Simulation summary

Crystal  Symmetry  Case  Theory  Remark  ²⁹Si a_iso [MHz]  Axial spin-dipolar term b of the ²⁹Si A-tensor (A∥ = a_iso + 2b) [MHz]
diamond cubic Si  Fd-3m  Zn_Si-N_Si associate, charge 0, spin 1/2, about Cs symmetry, nucleus: Si with 3 Si at 2.33 to 2.36 Å and 1 Zn at 2.39 Å, 3.87 Å from the atom with the most spin  PBEsol on HSE06 geometries  rough, as it's sensitive to the k-mesh; the isotropic part lacks core polarization  6.19  -1.44
4H-SiC  P63mc  Cr on Si's site, 4H polytype, charge -2, spin 2, on the quasi-cubic site of Si, about C3v symmetry, nucleus: Si with 4 C at 1.81 to 1.90 Å, 3.08 Å from the atom with the most spin, mean of 6 alike  r²SCAN on HSE06 geometries  the isotropic part lacks core polarization  -12.1  -0.41